First-principles data

Crystal; Symmetry; Case; Functional; Remark; Result
copper iron phosphide CuFeP; P6̄2m, no. 189; -; LDA; doubtful: it includes the strain energy of another functional's geometry; formation energy per atom -0.08 eV/atom
niobium tungsten selenide NbW₃Se₈; Imm2, no. 44; +4.5% shear strain between [001] and [010]; PBE+D3(BJ); -; "average nearest-neighbor distance ⟨dNN⟩ 2.540 Å; smallest first-neighbour distance of selenium 2.529 Å; maximum first-shell bond length around selenium 2.587 Å"
intermetallic Ag₃In₄; Amm2, no. 38; -; r2SCAN; -; formation energy per atom 0.00 eV/atom
S₂SeTeZn₄; P1, no. 1; P1 order with 50% unlike pairs; PBE; -; formation energy per atom -0.65 eV/atom
Ba2BiTaS6; Fm-3m; -; PBE; doubtful; electron band mass 0.64 m_e
tin germanide SnGe₃; R3m, no. 160; +1% uniaxial strain along [0001]; PBEsol; -; "cell length a 4.166 Å; unit-cell edge length c 20.70 Å; density 5.390 g/cm^3; average nearest-neighbor distance ⟨dNN⟩ 2.518 Å; smallest first-neighbour distance of tin 2.599 Å; maximum first-shell bond length around tin 2.661 Å"
Mo2Re2S7Se; P3m1; -; PBE+D3(BJ); -; DOS near EF (about ±0.4 eV) 0.399 states/eV per atom
lead zirconium titanium oxide Pb₂ZrTiO₆; Amm2, no. 38; -; PBEsol; -; volume per atom 13.5 Å³ per atom